Crystal & Symmetry & Case & Theory & Remark & ⁶⁷Zn isotropic hyperfine interaction A$_{iso}$ [MHz] & Axial component (A∥ − A$_{iso}$)/2 of the ⁶⁷Zn hyperfine tensor [MHz] \\
\hline
tetragonal rutile SnO$_{2}$ & - & Zn$_\text{Sn}$ center, charge 0, spin 1, about C2v symmetry, nucleus: Zn with 4 O at 1.98 to 2.08 Å, part of the defect, 2.32 Å from the atom with the most spin & HSE06 hybrid DFT & a lower, rearranged state exists; the isotropic part lacks core polarization & -3.97 & 0.12 \\
wurtzite ZnO & P6$_{3}$mc & Pt$_\text{Zn}$ center, charge -1, spin 1/2, about Cs symmetry, nucleus: Zn with 4 O at 1.98 to 1.99 Å, 2.85 Å from the atom with the most spin, mean of 2 alike & PBEsol on HSE06 geometries & the isotropic part lacks core polarization & -1.03 & 1.07 \\
wurtzite GaN & - & Zn$_\text{Ga}$-Sc$_\text{Ga}$ associate, charge 0, spin 1/2, about Cs symmetry, nucleus: Zn with 4 N at 1.97 to 2.22 Å, part of the defect, 2.22 Å from the atom with the most spin & r2SCAN on HSE06 geometries & the isotropic part lacks core polarization & -34.9 & 6.27 \\
InGaZnO$_{4}$ & P2/m & Zn$_\text{Ga}$-Sn$_\text{Ga}$ associate, Ga and Zn ordered in rows, charge +1, spin 1/2, about C1 symmetry, nucleus: Zn with 4 O at 1.93 to 1.97 Å, 2.54 Å from the atom with the most spin & DD-PBE0 on HSE06 geometries & the isotropic part lacks core polarization & -17.0 & 2.15 \\
3C-SiC & - & Zn$_\text{Si}$ center, 3C polytype, charge 0, spin 1, about C3v symmetry, nucleus: Zn with 4 C at 1.96 to 2.09 Å, part of the defect, 2.08 Å from the atom with the most spin & HSE06 hybrid DFT & the isotropic part lacks core polarization & -45.7 & -6.06 \\
2H-AlN & - & H$_\text{i}$-Zn$_\text{Al}$ associate, charge -1, spin 1/2, about Cs symmetry, nucleus: Zn with 4 N at 2.01 to 2.04 Å, part of the defect, 2.37 Å from the atom with the most spin & DD-PBE0 on HSE06 geometries & this charge is never the stable one; the isotropic part lacks core polarization & 2.94 & 0.29 \\
HfZrO$_{4}$ & Pc & Zn$_\text{Hf}$ center, polar orthorhombic phase, Hf and Zr in alternate (001) planes, charge -1, spin 1/2, about C1 symmetry, nucleus: Zn with 6 O at 2.09 to 2.26 Å, part of the defect, 2.09 Å from the atom with the most spin & PBEsol on HSE06 geometries & this charge is never the stable one; the isotropic part lacks core polarization & -17.0 & 1.64 \\
baddeleyite (ZrO$_{2}$) & - & Zn$_\text{Zr}$ center, charge -1, spin 1/2, about C1 symmetry, nucleus: Zn with 3 O at 2.00 to 2.05 Å, part of the defect, 2.6 Å from the atom with the most spin & DD-PBE0 on HSE06 geometries & this charge is never the stable one; the isotropic part lacks core polarization & -12.3 & 1.01 \\
α-Al2O3 & R-3c & Y on Al's site next to Zn on Al's site, charge +2, spin 3/2, about C1 symmetry, nucleus: Zn with 4 O at 1.88 to 2.05 Å, part of the defect, 2.49 Å from the atom with the most spin & DD-PBE0 on HSE06 geometries & the ground state is unsure; the isotropic part lacks core polarization & -8.96 & -0.46 \\
cubic In$_{2}$O$_{3}$ & - & Zn$_\text{In}$-Si$_\text{In}$ associate, charge +1, spin 1/2, on the In site with 6 O at a mean 2.19 Å and the In site with 6 O at a mean 2.19 Å, about C1 symmetry, nucleus: Zn with 5 O at 2.03 to 2.21 Å, part of the defect, 4.54 Å from the atom with the most spin & r2SCAN on HSE06 geometries & a lower, rearranged state exists; the isotropic part lacks core polarization & -0.74 & 0.13 \\
monoclinic Ga$_{2}$O$_{3}$ & - & Zn$_\text{Ga}$-Mg$_\text{Ga}$ associate, charge 0, spin 1, on the Ga site with 4 O at a mean 1.84 Å and the Ga site with 6 O at a mean 2.00 Å, about C1 symmetry, nucleus: Zn with 4 O at 1.86 to 2.01 Å, part of the defect, 1.98 Å from the atom with the most spin & DD-PBE0 on HSE06 geometries & the ground state is unsure; the isotropic part lacks core polarization & -13.4 & 0.69 \\
zinc blende GaP & F-43m & V$_\text{P}$-Zn$_\text{Ga}$ associate, charge +1, spin 1/2, about C3v symmetry, nucleus: Zn with 3 P at 2.30 Å, part of the defect, 4.32 Å from the atom with the most spin & r2SCAN on HSE06 geometries & this charge is never the stable one; the isotropic part lacks core polarization & 2.71 & 1.03 \\